Calculated properties

1. Na$_5$SnSb [R3m, rhombohedral]: GGA-PBE density 3.05 g/cm3, formation energy with respect to competing phases 99 meV per atom, cohesive energy per atom 1.85 eV/atom, DOS at the Fermi level 0.40 per eV per atom
2. antifluorite Na$_2$O: r2SCAN+rVV10 density 2.50 g/cm3, formation energy with respect to competing phases -392 meV per atom, cohesive energy per atom 3.09 eV/atom; vs experimental value: density 2.39 g/cm³ (fluorite, X-ray), cohesive energy 210.8 kcal/mol (atomization energy per formula unit)
3. OsBe2 [I4/mmm]: r2SCAN meta-GGA density 11.34 g/cm3, formation energy with respect to competing phases 222 meV per atom, cohesive energy per atom 5.34 eV/atom, DOS at the Fermi level 0.52 per eV per atom
4. K$_2$Pd$_3$Te$_4$ [Fddd, orthorhombic]: r2SCAN meta-GGA density 5.51 g/cm3, formation energy with respect to competing phases -8 meV per atom, cohesive energy per atom 3.27 eV/atom
5. NbPdGe [Pnma, orthorhombic]: r2SCAN meta-GGA density 9.49 g/cm3, formation energy with respect to competing phases 14 meV per atom, cohesive energy per atom 5.32 eV/atom, DOS at the Fermi level 0.56 per eV per atom
6. Ba$_2$SiH$_6$ [P3m1, trigonal]: r2SCAN meta-GGA density 3.51 g/cm3, cohesive energy per atom 2.95 eV/atom
7. B2 ScCd: r2SCAN+rVV10 density 6.06 g/cm3, formation energy with respect to competing phases -65 meV per atom, cohesive energy per atom 3.10 eV/atom, DOS at the Fermi level 0.80 per eV per atom
8. KBiO$_2$ [C2/c, monoclinic]: rev-vdW-DF2 density 6.15 g/cm3, formation energy with respect to competing phases -42 meV per atom
9. YRu [Pm$\bar{3}$m, cubic]: r2SCAN+rVV10 density 8.19 g/cm3, cohesive energy per atom 5.80 eV/atom, DOS at the Fermi level 0.591 per eV per atom
10. Mo$_2$N [P6$_3$/mmc, hexagonal]: r2SCAN meta-GGA density 9.48 g/cm3, formation energy with respect to competing phases 19 meV per atom, cohesive energy per atom 5.69 eV/atom, DOS at the Fermi level 0.80 per eV per atom; vs experimental value: Mo2N (cubic, Fm-3m): density 9.46 g/cm³ (298 K)
11. BiTeI [P-3m1]: vdW-DF-cx density 6.86 g/cm3; vs experimental value: BiTeI (P3m1): density 6.91 g/cm³ (experimental density)
12. Ba2NiTiO6 [R-3m]: r2SCAN+rVV10 density 6.08 g/cm3, formation energy with respect to competing phases 0 meV per atom, cohesive energy per atom 5.89 eV/atom